First-principles data

[MACE-MPA-0 (machine-learned potential)] cobalt digermanide(10-10) surface (space group P-3m1, #164), 5.3 Å film: surface energy = 0.36 J/m2
[SevenNet-0 (machine-learned potential)] Ti2Mo2CN (space group Imm2, #44): volume = 12.7 Å³/atom